DFT results

When ZrNb2Sn (Cmcm) is calculated with r²SCAN, the ratio of absorption cross-section to particle volume for a small sphere suspended in water at wavelengths of 400 to 700 nm is 14 μm²/μm³ and the ratio of absorption cross-section to particle volume for a small sphere suspended in water at wavelengths of 700 to 1350 nm is 5.1 μm²/μm³.